r2SCAN molecular dynamics predicts that the recoil ejection of AlH from the surface of (111) surface of aluminum, initially bare, with 1.2 hydrogen atoms added per square nanometer (kick along the outward normal to the group AlH as a whole, which has 9 Al-Al and 2 H-Al bonds to the surface and whose Al lies 0.86 Å below the highest atom, 0.83 nm² cell at 0 K, one trajectory after a recoil of 4.734 eV) has a polar ejection angle θ as the Al clears the surface of 3 degrees, a lateral kinetic energy of the Al atom as it clears the surface of 0.00 eV, a slab kinetic energy at the moment of Al escape of 0.42 eV and a max atomic displacement (slab atoms, at the time of Al escape) of 0.44 Å. r2SCAN molecular dynamics gives the recoil ejection of HfCl from the surface of Cl-substituted a-HfO$_{2}$ that started with 6.7 OH per nm², with 5.0 Cl per nm² replacing OH (outward normal recoil of the entire HfCl group, E = 13.25 eV (3 Hf-O + 2 Hf-Cl bonds to the substrate, Hf depth 2.36 Å from the topmost atom), 1.19 nm² lateral cell, 0 K, 1 trajectory) (remark: may be off, as the trajectory didn't conserve energy well; a learned potential made the glass) a HfClO(OH) desorption angle, measured from the normal as it comes clear of 14 degrees, a lateral kinetic energy of HfClO(OH) as it clears the surface of 0.05 eV, a kinetic energy of the HfClO(OH) group about its centre of mass as it comes free of 0.13 eV, an E$_{kin}$ of the slab at the instant the ejected HfClO(OH) clears the surface of 2.81 eV and a largest slab-atom displacement at the moment the ejected HfClO(OH) comes clear of 1.07 Å.